- Hg2OTe (space group Cm): SOGGA density of states within about 0.4 eV of the Fermi level 0.130 states/eV per atom
- Hf5TiS6 (space group P-62m), +2% biaxial (0001) strain at constant perpendicular cell length: DFT (LDA) density of states within about 0.4 eV of the Fermi level 0.173 states/eV per atom, energy relative to the unstrained cell 13.69 meV/atom, mean in-plane stress, positive in tension 6.778 GPa
- Ag4Ni (space group C2/m): DFT (LDA) density of states within about 0.4 eV of the Fermi level 0.620 states/eV per atom
- TaGeAs (space group P3_212): DFT-PBEsol density of states within about 0.4 eV of the Fermi level 0.432 states/eV per atom, shear modulus (Hill average) 82.75 GPa, Young's modulus (Hill average) 211.5 GPa, highest zone-centre vibration of the computed cell 237.1 cm⁻¹, energy of mixing from TaGe2 and TaAs2 in the P6222 structure 6.392 meV/atom, Poisson's ratio (Hill average) 0.278
- cubic Laves phase NdIr2: DFT (LDA) density of states within about 0.4 eV of the Fermi level 3.053 states/eV per atom, spin polarisation near the Fermi level 80.69 %, largest spin moment on one atom 3.113 μB
- 9R-barium ruthenate, under uniaxial strain of -1.6% in the [0001] direction: r2SCAN+SOC density of states within about 0.4 eV of the Fermi level 0.590 states/eV per atom, energy relative to the unstrained cell 2.456 meV/atom, uniaxial stress, positive in tension -3.624 GPa
- ZrNb2AlC2 (space group P6_3/mmc): DFT (LDA) density of states within about 0.4 eV of the Fermi level 0.314 states/eV per atom
- ordered Sn0.25Si1.25Ge0.5C (space group P3m1): DFT-HSE06 density of states within about 0.4 eV of the Fermi level 0.109 states/eV per atom
- InGeBi (space group Cm): DFT-PBEsol density of states within about 0.4 eV of the Fermi level 0.516 states/eV per atom, highest zone-centre vibration of the computed cell 107.5 cm⁻¹
- L21 TiRu2Al: DFT-r2SCAN density of states within about 0.4 eV of the Fermi level 0.792 states/eV per atom, highest zone-centre vibration of the computed cell 330.2 cm⁻¹
- CaCdCu4O6 (space group Pmm2), +1.5% biaxial strain in the (100) plane: DFT (LDA) density of states within about 0.4 eV of the Fermi level 0.289 states/eV per atom
- SrRhCoAs2 (space group I-4m2): r2SCAN+rVV10 density of states within about 0.4 eV of the Fermi level 0.691 states/eV per atom
- Y2Ag3Pt3P2 (space group Fmm2): TM density of states within about 0.4 eV of the Fermi level 0.403 states/eV per atom, energy of mixing from YPt3P and YAg3P in the P4mm structure 82.07 meV/atom
- Nb10SnPb (space group C2/m), under uniaxial strain of -1.5% in the [100] direction: DFT-PBEsol density of states within about 0.4 eV of the Fermi level 0.832 states/eV per atom, energy relative to the unstrained cell 1.712 meV/atom, uniaxial stress, positive in tension -2.135 GPa
- Y2Zr2PbSb (space group Imma): GAM density of states within about 0.4 eV of the Fermi level 0.894 states/eV per atom
- La4Au3Ge (space group Pmm2): DFT-r2SCAN density of states within about 0.4 eV of the Fermi level 0.850 states/eV per atom